Simulation summary

Crystal  Space group  System  Theory  Surface formation energy [J/m2]
TaW2  P-3m1  (10-10) surface, 11.8 Å film  PET-MAD-S 1.6 (machine-learned potential)  3.5
CuInTe2 (copper indium telluride)  P3m1  (11-20)-oriented surface, 6.6 Å thick layer  PET-MAD-S 1.6 (machine-learned potential)  0.3